First-principles data

We ran r²SCAN-D4//ωB97X-D3(BJ) on the gas-phase dissociative ionization e⁻ + MoCl4(NEt2) → MoCl4 + NEt2⁺ (rearranged) + 2 e⁻ (remark: not checked against measurements) and found that its thermodynamic energy threshold E_thr at 0 K is 7.07 eV.
When Hf-site Ta in ferroelectric orthorhombic HfO2 (net spin 0 μB at charge +1 and 1 μB at charge 0) is calculated with HISS, the configuration-coordinate difference ΔQ between the q = +1 and q = 0 equilibrium geometries is 1.61 amu^½ Å and the maximum atomic displacement between charge states +1 and 0 is 0.11 Å.
When isolated Al atom on substrate-free 1H-MoTe2 single layer with a through-thickness Te divacancy, one Te atom missing from each face at the same lateral site is calculated with r²SCAN+rVV10 (remark: not checked against measurements; may not be converged; a trap on the path costs more to leave; leaving the opening costs more), the permeation barrier across the sheet, referenced to the landing site is 0.22 eV.
We ran RPBE//rev-vdW-DF2 on CH2NH2* dissociation to CH2* + NH2* on TaSi2(10-12)-Si (remark: not checked against measurements; the surface itself rearranges) and found that its surface reaction energy ΔE, each adsorbate in its own cell is -0.65 eV.